Calculated properties

| Formula | Space group | System | Theory | Remark | Result |
|---|---|---|---|---|---|
| intermetallic NbNi4Ga | P-1, #2 | - | PET-OMat-S (machine-learned potential) | - | highest Gamma-point phonon wavenumber of the calculated cell 285.4 1/cm |
| Zr5TiZn2In4 | I4/mmm | - | DFT (r2SCAN) | - | ρ_calc 7.483 g cm⁻³; mean nearest-neighbour distance 2.981 Å; length of lattice vector a 4.370 Å; cell parameter along the c axis 25.42 Å; average distance between Zr and its 12 nearest neighbours 3.057 Å; average distance between Ti and its 12 nearest neighbours 3.080 Å |
| intermetallic TiPdZnAl | F-43m, #216 | - | AM05 | - | N(E) within ~0.2 eV of EF 0.537 states/eV per atom; avg. Fermi velocity vF 3.829 10⁵ m/s |
| Sn3SbO4F3 | R3, #146 | - | WC | - | V/N 17.2 A^3/atom |
| ordered SrSe0.75S0.25 | Pm-3m, #221 | - | WC | - | V/N 29.2 A^3/atom |
| Ca3SiO5 | P-43m, #215 | - | DFT (PBEsol) | doubtful | directionally averaged hole effective mass (harmonic mean) 2.268 mₑ |
| intermetallic MgPt6Sn | P4/mmm, #123 | constrained to the MgPt6Al lattice | hybrid DFT (HSE06) | - | theoretical E_gap 0.00 eV |
| CuLi2AsS4 | I-42m, #121 | - | MACE-MPA-0 (machine-learned potential) | - | modulus of rigidity (Hill average) 17.63 GPa; polycrystalline Young's modulus (Hill) 45.92 GPa; elastic constant C11 54.09 GPa; elastic constant C12 35.10 GPa; elastic constant C13 29.65 GPa; elastic constant C33 52.63 GPa |